{"formula": "reaction TiCpCl3* → TiCl3* + (Cp)* on Al-terminated γ-TiAl(110) precovered with 7.3 Cl per nm²", "case": "1.37 nm² cell", "xc": "harmonic transition-state theory on rev-vdW-DF2", "remark": "this method missed its lab check on clean surfaces' barriers; the surface itself rearranges; the layer rearranges into a lower form than its reference; the program warned about an electronic state; counts from the reactant's rearranged layer; the search may have missed a lower arrangement of the layer; may include a further rebuilding of the surface; the layer is metastable; a lower path may have been missed; only an estimate, as no saddle converged; may be too fast, as any rise to the separated fragments isn't counted", "log10 of the forward rate constant in s⁻¹ at 200 °C": -13.1, "log10 of the forward rate constant in s⁻¹ at 300 °C": -8.6, "log10 of the forward rate constant in s⁻¹ at 400 °C": -5.4}
{"formula": "reaction Zr(CH₃C(CH₂)CH₃)Br₃* → ZrBr₃* + CH₃C(CH₂)CH₃* on Al-terminated D023-ZrAl₃(110)", "xc": "harmonic transition-state theory on r2SCAN+rVV10//rev-vdW-DF2", "remark": "the same calculation in rev-vdW-DF2 missed its lab check on barriers; close to its periodic image, so may depend on the cell's size", "log10 of the forward rate constant in s⁻¹ at 200 °C": 0.5, "log10 of the forward rate constant in s⁻¹ at 300 °C": 2.8, "log10 of the forward rate constant in s⁻¹ at 400 °C": 4.4, "base-10 logarithm of the per-site reverse rate constant in s⁻¹ at 300 °C and unit coverages": 7.0}
{"formula": "surface reaction CHCHCH_ads → C₂H₂_ads + CH_ads on Ni₂Al₃(10-11), Al termination", "xc": "harmonic transition-state theory on optB88-vdW//rev-vdW-DF2", "remark": "the same calculation in rev-vdW-DF2 missed its lab check on barriers; a much lower path may exist", "log10 of the forward rate constant in s⁻¹ at 200 °C": -2.5, "log10 of the forward rate constant in s⁻¹ at 300 °C": 0.2, "log10 of the forward rate constant in s⁻¹ at 400 °C": 2.1, "base-10 logarithm of the per-site reverse rate constant in s⁻¹ at 300 °C and unit coverages": -6.9}
{"formula": "CCHCHCHCO(a) → CCHCHCHC(a) + O(a) on the Rh(100) facet", "xc": "harmonic transition-state theory on RPBE//rev-vdW-DF2", "log10 of the forward rate constant in s⁻¹ at 200 °C": 4.6, "log10 of the forward rate constant in s⁻¹ at 300 °C": 6.1, "log10 of the forward rate constant in s⁻¹ at 400 °C": 7.2, "base-10 logarithm of the per-site reverse rate constant in s⁻¹ at 300 °C and unit coverages": 5.0}
{"formula": "reaction IrCp(CO)2* → Ir(CO)2* + (Cp)* on Ir(111)", "xc": "harmonic transition-state theory on RPBE//rev-vdW-DF2", "remark": "an adsorbate's ring lies on the surface, and has nearly left its metal", "log10 of the forward rate constant in s⁻¹ at 200 °C": 8.7, "log10 of the forward rate constant in s⁻¹ at 300 °C": 9.5, "log10 of the forward rate constant in s⁻¹ at 400 °C": 10.0}
{"formula": "Mo–ring bond cleavage in Mo(cyclo[CCHCHCHCHCH])(C₆H₆)* on Mo(111) to give adsorbed Mo(C₆H₆) and adsorbed cyclo[CCHCHCHCHCH]", "xc": "harmonic transition-state theory on RPBE//rev-vdW-DF2", "remark": "an adsorbate's ring lies on the surface, and has nearly left its metal", "log10 of the forward rate constant in s⁻¹ at 200 °C": 9.1, "log10 of the forward rate constant in s⁻¹ at 300 °C": 9.7, "log10 of the forward rate constant in s⁻¹ at 400 °C": 10.1}
{"formula": "reaction AlCpCl* → AlCl* + (Cp)* on Al/Ir-terminated IrAl(110)", "xc": "harmonic transition-state theory on r2SCAN+rVV10//rev-vdW-DF2", "remark": "the same calculation in rev-vdW-DF2 missed its lab check on barriers; an adsorbate's ring lies on the surface, and has nearly left its metal", "log10 of the forward rate constant in s⁻¹ at 200 °C": 7.5, "log10 of the forward rate constant in s⁻¹ at 300 °C": 8.6, "log10 of the forward rate constant in s⁻¹ at 400 °C": 9.3}
{"formula": "dissociation of adsorbed CH₂C into CHC* and H* on Al-terminated NiAl(100)", "xc": "harmonic transition-state theory on r2SCAN+rVV10//rev-vdW-DF2", "remark": "the same calculation in rev-vdW-DF2 missed its lab check on barriers", "log10 of the forward rate constant in s⁻¹ at 200 °C": 4.3, "log10 of the forward rate constant in s⁻¹ at 300 °C": 5.8, "log10 of the forward rate constant in s⁻¹ at 400 °C": 6.9, "base-10 logarithm of the per-site reverse rate constant in s⁻¹ at 300 °C and unit coverages": 4.7}
{"formula": "chd(ads) → cyclo[CH₂CHCHCHCHCH](ads) + H(ads) on C₂H₅-precovered Ru(0001) (4.9 C₂H₅ per nm²)", "case": "1.02 nm² cell, chd: 1,3-cyclohexadiene", "xc": "harmonic transition-state theory on optB88-vdW//rev-vdW-DF2", "remark": "the same calculation in rev-vdW-DF2 missed its lab check on clean surfaces' barriers; the layer has a lower arrangement that the search missed; the layer rearranges into a higher form than its reference, and a lower one may exist; the search may have missed a lower arrangement of the layer; may be too fast, as any rise to the separated fragments isn't counted", "log10 of the forward rate constant in s⁻¹ at 200 °C": 9.6, "log10 of the forward rate constant in s⁻¹ at 300 °C": 10.3, "log10 of the forward rate constant in s⁻¹ at 400 °C": 10.7}
{"formula": "dissociation of adsorbed SiFI into SiI* and F* on Si-terminated Mo₅Si₃(110)", "xc": "harmonic transition-state theory on r2SCAN+rVV10//rev-vdW-DF2", "remark": "the same calculation in rev-vdW-DF2 missed its lab check on barriers", "log10 of the forward rate constant in s⁻¹ at 200 °C": 2.8, "log10 of the forward rate constant in s⁻¹ at 300 °C": 4.5, "log10 of the forward rate constant in s⁻¹ at 400 °C": 5.7, "base-10 logarithm of the per-site reverse rate constant in s⁻¹ at 300 °C and unit coverages": 7.1}
{"formula": "loss of one Cl atom from adsorbed RuCl₂(CO)₃ to the Al/Ru-terminated RuAl(110) surface, leaving RuCl(CO)₃* and Cl*", "xc": "harmonic transition-state theory on r2SCAN+rVV10//rev-vdW-DF2", "remark": "the same calculation in rev-vdW-DF2 missed its lab check on barriers; the barrier may be too low, as DFT didn't follow the whole path; it probably has a faster way to split; the slab's lower magnetic state isn't used", "log10 of the forward rate constant in s⁻¹ at 200 °C": 11.4, "log10 of the forward rate constant in s⁻¹ at 300 °C": 11.5, "log10 of the forward rate constant in s⁻¹ at 400 °C": 11.5, "base-10 logarithm of the per-site reverse rate constant in s⁻¹ at 300 °C and unit coverages": 4.6, "log10 of the reactive sticking coefficient at 300 °C": 0.0}
{"formula": "surface reaction SiH₃CH₃* → CH₃* + SiH₃* over Si-terminated tetragonal WSi₂(112) pre-covered by 14.5 Si atoms per square nanometre", "case": "1.24 nm² cell", "xc": "harmonic transition-state theory on optB88-vdW//rev-vdW-DF2", "remark": "the same calculation in rev-vdW-DF2 missed its lab check on clean surfaces' barriers; the surface itself rearranges; the layer rearranges into a lower form than its reference; an adsorbed state may be short-lived; the search may have missed a lower arrangement of the layer", "log10 of the forward rate constant in s⁻¹ at 200 °C": -8.2, "log10 of the forward rate constant in s⁻¹ at 300 °C": -4.7, "log10 of the forward rate constant in s⁻¹ at 400 °C": -2.2}
{"formula": "the reaction Mo(C6H6)2* → Mo(cyclo[CCHCHCHCHCH])(C6H6)* + H* on Si-terminated tetragonal MoSi2(112)", "xc": "harmonic transition-state theory on optB88-vdW//rev-vdW-DF2", "remark": "the same calculation in rev-vdW-DF2 missed its lab check on barriers; the barrier may be too low, as DFT didn't follow the whole path; the barrier may be far too high, as the top wasn't joined to the reactant; no saddle, as the path falls straight to the products", "log10 of the forward rate constant in s⁻¹ at 200 °C": 7.2, "log10 of the forward rate constant in s⁻¹ at 300 °C": 8.2, "log10 of the forward rate constant in s⁻¹ at 400 °C": 8.8, "base-10 logarithm of the per-site reverse rate constant in s⁻¹ at 300 °C and unit coverages": -11.8, "log10 of the reactive sticking coefficient at 300 °C": -0.1}
{"formula": "surface reaction NiCl₂(a) → NiCl(a) + Cl(a) on the Si termination of NiSi₂(111) in the presence of 15.6 preadsorbed Si atoms per nm²", "case": "1.15 nm² cell", "xc": "harmonic transition-state theory on RPBE//rev-vdW-DF2", "remark": "an adsorbed state may be short-lived; it may split as it lands", "log10 of the forward rate constant in s⁻¹ at 200 °C": 12.2, "log10 of the forward rate constant in s⁻¹ at 300 °C": 12.2, "log10 of the forward rate constant in s⁻¹ at 400 °C": 12.2}
{"formula": "the reaction CH3CH(CH3)NCHCH* → CH3CH(CH2)NCHCH* + H* on Ni/Si-terminated NiSi(010) (axes b < a < c)", "xc": "harmonic transition-state theory on RPBE//rev-vdW-DF2", "log10 of the forward rate constant in s⁻¹ at 200 °C": 0.4, "log10 of the forward rate constant in s⁻¹ at 300 °C": 2.4, "log10 of the forward rate constant in s⁻¹ at 400 °C": 3.9, "base-10 logarithm of the per-site reverse rate constant in s⁻¹ at 300 °C and unit coverages": 0.9}
{"formula": "the reaction cyclo[CH(SiI)CHCHCHCH]* → (Cp)* + SiI* on Si/Ti-terminated C54-TiSi2(131) (axes a < b < c)", "xc": "harmonic transition-state theory on RPBE//rev-vdW-DF2", "log10 of the forward rate constant in s⁻¹ at 200 °C": 5.4, "log10 of the forward rate constant in s⁻¹ at 300 °C": 6.9, "log10 of the forward rate constant in s⁻¹ at 400 °C": 7.9, "base-10 logarithm of the per-site reverse rate constant in s⁻¹ at 300 °C and unit coverages": -7.5}
{"formula": "reaction CoCp2* → Co(cyclo[CCHCHCHCH])(Cp)* + H* on Co/Si-terminated CoSi(100) precovered with 1.9 (Cp) per nm²", "case": "1.56 nm² cell", "xc": "harmonic transition-state theory on optB88-vdW//rev-vdW-DF2", "remark": "the same calculation in rev-vdW-DF2 missed its lab check on clean surfaces' barriers; may be too fast, as any rise to the separated fragments isn't counted", "log10 of the forward rate constant in s⁻¹ at 200 °C": 10.7, "log10 of the forward rate constant in s⁻¹ at 300 °C": 11.0, "log10 of the forward rate constant in s⁻¹ at 400 °C": 11.2}
{"formula": "reaction SiH3CH3* → CH3* + SiH3* on Si-terminated MnP-type RhSi(011) (axes b < a < c) precovered with 4.4 CH2CHCH2 per nm²", "case": "1.58 nm² cell", "xc": "harmonic transition-state theory on rev-vdW-DF2", "remark": "this method missed its lab check on clean surfaces' barriers; the barrier may be too high, as the path starts above the reactants' lowest state; the layer rearranges into a higher form than its reference, and a lower one may exist", "log10 of the forward rate constant in s⁻¹ at 200 °C": -32.8, "log10 of the forward rate constant in s⁻¹ at 300 °C": -25.1, "log10 of the forward rate constant in s⁻¹ at 400 °C": -19.8, "base-10 logarithm of the reaction probability per incident gas molecule at 300 °C, if not blocked by the layer": -37.7}
{"formula": "the reaction Cu(Me-amd)* → Cu* + Me-amd* on Al-terminated θ-CuAl2(001) precovered with 2.7 CH3CH(CH2)CH3 per nm²", "case": "1.46 nm² cell, Me-amd: N,N'-dimethylacetamidinate", "xc": "harmonic transition-state theory on r2SCAN+rVV10//rev-vdW-DF2", "remark": "the same calculation in rev-vdW-DF2 missed its lab check on clean surfaces' barriers; the surface itself rearranges; the saddle has no imaginary mode on a rigid slab; the search may have missed a lower arrangement of the layer; may be too fast, as any rise to the separated fragments isn't counted", "log10 of the forward rate constant in s⁻¹ at 200 °C": 10.9, "log10 of the forward rate constant in s⁻¹ at 300 °C": 11.1, "log10 of the forward rate constant in s⁻¹ at 400 °C": 11.3}
{"formula": "Zr(CH₃O)(CH₃)_ad → Zr(CH₃)_ad + CH₃O_ad on ZrSi₂(021) (Si-term., c < a < b)", "xc": "harmonic transition-state theory on RPBE//rev-vdW-DF2", "remark": "the barrier may be too low, as DFT didn't follow the whole path", "log10 of the forward rate constant in s⁻¹ at 200 °C": 4.9, "log10 of the forward rate constant in s⁻¹ at 300 °C": 6.3, "log10 of the forward rate constant in s⁻¹ at 400 °C": 7.3, "base-10 logarithm of the per-site reverse rate constant in s⁻¹ at 300 °C and unit coverages": 7.2}
{"formula": "the reaction HfBr4* + Si* → HfBr3* + SiBr* on Si-terminated HfSi(210) (axes b < c < a)", "xc": "harmonic transition-state theory on RPBE//rev-vdW-DF2", "log10 of the forward rate constant in site⁻¹ s⁻¹ at 200 °C and unit coverages": -1.8, "log10 of the forward rate constant in site⁻¹ s⁻¹ at 300 °C and unit coverages": 0.7, "log10 of the forward rate constant in site⁻¹ s⁻¹ at 400 °C and unit coverages": 2.4, "base-10 logarithm of the per-site reverse rate constant in s⁻¹ at 300 °C and unit coverages": 3.2}
{"formula": "reaction Al(Cp)* → Al* + (Cp)* on Al/Cu-terminated η2-CuAl(001) (axes b < c < a)", "xc": "harmonic transition-state theory on rev-vdW-DF2", "remark": "this method missed its lab check on barriers; only an estimate, as no saddle converged", "log10 of the forward rate constant in s⁻¹ at 200 °C": 11.4, "log10 of the forward rate constant in s⁻¹ at 300 °C": 11.4, "log10 of the forward rate constant in s⁻¹ at 400 °C": 11.5, "base-10 logarithm of the per-site reverse rate constant in s⁻¹ at 300 °C and unit coverages": 7.9, "log10 of the reactive sticking coefficient at 300 °C": 0.0}
{"formula": "surface step H₂* → 2 H* over Si-terminated TaSi₂(10-12) carrying 5.2 Cl per nm²", "case": "1.53 nm² cell", "xc": "harmonic transition-state theory on rev-vdW-DF2", "remark": "this method missed its lab check on clean surfaces' barriers", "log10 of the forward rate constant in s⁻¹ at 200 °C": 8.0, "log10 of the forward rate constant in s⁻¹ at 300 °C": 8.3, "log10 of the forward rate constant in s⁻¹ at 400 °C": 8.5, "base-10 logarithm of the per-site reverse rate constant in s⁻¹ at 300 °C and unit coverages": 8.0, "base-10 logarithm of the reaction probability per incident gas molecule at 300 °C, if not blocked by the layer": -3.2}
{"formula": "splitting of SiFCH₃* into co-products CH₃* and SiF* on the (111) face of platinum", "xc": "harmonic transition-state theory on r2SCAN+rVV10//rev-vdW-DF2", "remark": "the same calculation in rev-vdW-DF2 missed its lab check on barriers", "log10 of the forward rate constant in s⁻¹ at 200 °C": 7.4, "log10 of the forward rate constant in s⁻¹ at 300 °C": 8.2, "log10 of the forward rate constant in s⁻¹ at 400 °C": 8.8, "base-10 logarithm of the per-site reverse rate constant in s⁻¹ at 300 °C and unit coverages": 5.1}
{"formula": "reaction SiH3CH3* → CH3* + SiH3* on Ru/Si-terminated CsCl-type RuSi(110) precovered with 3.1 PF3 per nm²", "case": "0.97 nm² cell", "xc": "harmonic transition-state theory on rev-vdW-DF2", "remark": "this method missed its lab check on clean surfaces' barriers; it may split as it lands; the surface itself rearranges", "log10 of the forward rate constant in s⁻¹ at 200 °C": -0.1, "log10 of the forward rate constant in s⁻¹ at 300 °C": 2.1, "log10 of the forward rate constant in s⁻¹ at 400 °C": 3.7}
{"formula": "reaction H2O* + O* → 2 OH* on Al/Rh-terminated RhAl(110) precovered with 8.9 O per nm²", "case": "1.01 nm² cell", "xc": "harmonic transition-state theory on rev-vdW-DF2", "remark": "this method missed its lab check on clean surfaces' barriers; the surface itself rearranges; the layer rearranges into a higher form than its reference, and a lower one may exist; may include a further rebuilding of the surface", "log10 of the forward rate constant in site⁻¹ s⁻¹ at 200 °C and unit coverages": 10.9, "log10 of the forward rate constant in site⁻¹ s⁻¹ at 300 °C and unit coverages": 11.2, "log10 of the forward rate constant in site⁻¹ s⁻¹ at 400 °C and unit coverages": 11.5, "base-10 logarithm of the per-site reverse rate constant in s⁻¹ at 300 °C and unit coverages": 4.7}
{"formula": "the reaction Co(Me-amd)2* → Co(CH3NC(CH2)NCH3)(Me-amd)* + H* on Si-terminated CoSi2(111) precovered with 16.1 Si per nm²", "case": "1.49 nm² cell, Me-amd: N,N'-dimethylacetamidinate", "xc": "harmonic transition-state theory on optB88-vdW//rev-vdW-DF2", "remark": "the same calculation in rev-vdW-DF2 missed its lab check on clean surfaces' barriers; may be too fast, as any rise to the separated fragments isn't counted", "log10 of the forward rate constant in s⁻¹ at 200 °C": -1.4, "log10 of the forward rate constant in s⁻¹ at 300 °C": 1.0, "log10 of the forward rate constant in s⁻¹ at 400 °C": 2.6, "log10 of the reactive sticking coefficient at 300 °C": 0.0}
{"formula": "the reaction AlH(CH3)2* → AlH(CH3)* + CH3* on Al/Sc-terminated Al3Sc(111) precovered with 3.0 (Cp) per nm²", "case": "2.03 nm² cell", "xc": "harmonic transition-state theory on rev-vdW-DF2", "remark": "this method missed its lab check on clean surfaces' barriers; the surface itself rearranges; may include a further rebuilding of the surface", "log10 of the forward rate constant in s⁻¹ at 200 °C": 4.6, "log10 of the forward rate constant in s⁻¹ at 300 °C": 5.9, "log10 of the forward rate constant in s⁻¹ at 400 °C": 6.8, "base-10 logarithm of the per-site reverse rate constant in s⁻¹ at 300 °C and unit coverages": 4.2, "base-10 logarithm of the reaction probability per incident gas molecule at 300 °C, if not blocked by the layer": -1.7}
{"formula": "Ta(NH₂)Br₅* → TaBr₅* + NH₂* on the N-terminated ε-TaN(10-11) surface", "xc": "harmonic transition-state theory on rev-vdW-DF2", "remark": "this method missed its lab check on barriers; the path may rise further; only an estimate, as no saddle converged; a reactant or product has no intact minimum; further bonds break past the saddle", "log10 of the forward rate constant in s⁻¹ at 200 °C": 7.6, "log10 of the forward rate constant in s⁻¹ at 300 °C": 8.4, "log10 of the forward rate constant in s⁻¹ at 400 °C": 9.0}